Relaxed structures from a DFT study of IrH(CO)4 adsorbed on Ir(111) precovered with 5.8 NH per nm²

They can include metastable forms and reference structures, such as a clean host or a free molecule. Learned potentials proposed many of the starting structures, and made any amorphous part.

A slab (H6Ir96N6), relaxed in rev-vdW-DF2 with the first 64 atoms held:
108
Lattice="10.9144 0 0 -5.4572 9.4522 0 0 0 32.5" pbc="T T F"
Ir 1.364 0.788 6
Ir 4.093 0.788 6
Ir 6.822 0.788 6
Ir 9.55 0.788 6
Ir 0 3.151 6
Ir 2.729 3.151 6
Ir 5.457 3.151 6
Ir 8.186 3.151 6
Ir -1.364 5.514 6
Ir 1.364 5.514 6
Ir 4.093 5.514 6
Ir 6.822 5.514 6
Ir -2.729 7.877 6
Ir 0 7.877 6
Ir 2.729 7.877 6
Ir 5.457 7.877 6
Ir 0 0 8.228
Ir 2.729 0 8.228
Ir 5.457 0 8.228
Ir 8.186 0 8.228
Ir -1.364 2.363 8.228
Ir 1.364 2.363 8.228
Ir 4.093 2.363 8.228
Ir 6.822 2.363 8.228
Ir -2.729 4.726 8.228
Ir 0 4.726 8.228
Ir 2.729 4.726 8.228
Ir 5.457 4.726 8.228
Ir -4.093 7.089 8.228
Ir -1.364 7.089 8.228
Ir 1.364 7.089 8.228
Ir 4.093 7.089 8.228
Ir 0 1.575 10.456
Ir 2.729 1.575 10.456
Ir 5.457 1.575 10.456
Ir 8.186 1.575 10.456
Ir -1.364 3.938 10.456
Ir 1.364 3.938 10.456
Ir 4.093 3.938 10.456
Ir 6.822 3.938 10.456
Ir -2.729 6.301 10.456
Ir 0 6.301 10.456
Ir 2.729 6.301 10.456
Ir 5.457 6.301 10.456
Ir -4.093 8.665 10.456
Ir -1.364 8.665 10.456
Ir 1.364 8.665 10.456
Ir 4.093 8.665 10.456
Ir 1.364 0.788 12.684
Ir 4.093 0.788 12.684
Ir 6.822 0.788 12.684
Ir 9.55 0.788 12.684
Ir 0 3.151 12.684
Ir 2.729 3.151 12.684
Ir 5.457 3.151 12.684
Ir 8.186 3.151 12.684
Ir -1.364 5.514 12.684
Ir 1.364 5.514 12.684
Ir 4.093 5.514 12.684
Ir 6.822 5.514 12.684
Ir -2.729 7.877 12.684
Ir 0 7.877 12.684
Ir 2.729 7.877 12.684
Ir 5.457 7.877 12.684
Ir 5.447 0.007 14.927
Ir 8.191 0.009 14.905
Ir -1.358 2.352 14.899
Ir 1.376 2.35 14.903
Ir 4.086 2.356 14.911
Ir 6.818 2.351 14.908
Ir -0.003 4.718 14.891
Ir 2.744 4.718 14.89
Ir 5.47 4.725 14.92
Ir 8.183 4.722 14.911
Ir -4.093 7.089 14.906
Ir -1.363 7.101 14.895
Ir 1.363 7.095 14.878
Ir 4.098 7.093 14.877
Ir -5.451 9.443 14.913
Ir -2.734 9.445 14.908
Ir 0.011 1.614 17.113
Ir -1.3 3.954 17.12
Ir 1.375 3.984 17.066
Ir 4.045 4 17.139
Ir -2.674 6.276 17.105
Ir 0.047 6.273 17.064
Ir 2.691 6.28 17.069
Ir 5.399 6.293 17.123
Ir 1.414 8.643 17.068
Ir 8.242 1.515 17.154
Ir 5.524 1.576 17.221
Ir 6.869 4.045 17.238
Ir -1.28 8.596 17.244
Ir 4.018 8.655 17.161
Ir 2.716 1.644 17.255
Ir -4.111 8.651 17.419
N 4.154 0.773 18.419
N 8.288 3.125 18.39
N 5.432 3.245 18.389
N 1.279 0.943 18.491
N -2.622 7.715 18.479
N 5.274 7.783 18.46
H 4.16 0.762 19.445
H 8.307 3.128 19.413
H 5.419 3.225 19.414
H 1.249 1.02 19.513
H -2.549 7.664 19.5
H 5.21 7.743 19.482
